Task: estimate the result of a mean-field microkinetic model on rev-vdW-DF2 (worse than guessing on published processes) for thermal ALD of CuAl2 on Al/Cu-terminated θ-CuAl2(101) from Cu(P(CH3)3)(acac), then AlH(CH3)2 (doses: 10 Pa for 2 s then 100 Pa for 10 s, with 5 s purges, acac: acetylacetonate) (remark: this model missed its lab check; growth from the precursor alone may be false; the precursor already loosens a ligand as it lands; the model has no sink for the precursor's carbon, so any that stays limits growth; saturation is unsure, as dense layers rebuild the surface; growth, off the film's composition, with solid Al2O3 favoured; the co-reactant alone keeps depositing its own metal).
Answer: net Al growth per cycle (100 °C) 7.6 atoms/nm² and net Cu growth per cycle (100 °C) 0.15 atoms/nm²

Q: What does a mean-field microkinetic model on RPBE//rev-vdW-DF2 (worse than guessing on published processes) give for thermal ALD of CuAl on Al/Cu-terminated η2-CuAl(001) (axes b < c < a) from [CuI]3, then AlI3, then H2 (doses: 10 Pa for 2 s then 100 Pa for 10 s then 100 Pa for 10 s, with 5 s purges) (remark: this model missed its lab check; growth may be false or begin too cold, as the functionals may put it too far downhill; growth from the precursor alone may be false; unlimited, CVD-like growth from an endless supply of gas, off the film's composition)?
A: The net Al growth per cycle (300 °C) is 0.21 atoms/nm² and the net Cu growth per cycle (300 °C) is 0.76 atoms/nm².

Task: estimate the result of a mean-field microkinetic model on r²SCAN+rVV10//rev-vdW-DF2 (worse than guessing on published processes) for thermal ALD of ZrAl3 on Al-terminated D023-ZrAl3(110) from Zr(N(CH3)2)4, then AlI3, then H2 (doses: 10 Pa for 2 s then 100 Pa for 10 s then 100 Pa for 10 s, with 5 s purges) (remark: this model missed its lab check; growth from the precursor alone may be false; the model has no sink for the precursor's carbon, so any that stays limits growth; saturation is unsure, as dense layers rebuild the surface; no growth of ZrAl3, with solid ZrN favoured; that may be false, as this functional puts deposition too far uphill).
Answer: net Al growth per cycle (200 °C) 0.0066 atoms/nm² and net Zr growth per cycle (200 °C) 0.00 atoms/nm²

Task: estimate the result of a mean-field microkinetic model on RPBE//rev-vdW-DF2 (worse than guessing on published processes) for thermal ALD of RuAl on Al/Ru-terminated RuAl(110) from RuH2(PF3)4, then Al(CH3)3 (doses: 10 Pa for 2 s then 100 Pa for 10 s, with 5 s purges) (remark: this model missed its lab check; growth from the precursor alone may be false; no growth of RuAl, with solid C favoured; that may be false, as this functional puts deposition too far uphill).
Answer: net Al growth per cycle (100 °C) 0.00 atoms/nm², net Ru growth per cycle (100 °C) 0.00 atoms/nm², net Al growth per cycle (200 °C) 0.00 atoms/nm², net Ru growth per cycle (200 °C) 0.00 atoms/nm², net Al growth per cycle (300 °C) 0.00 atoms/nm² and net Ru growth per cycle (300 °C) 0.00 atoms/nm²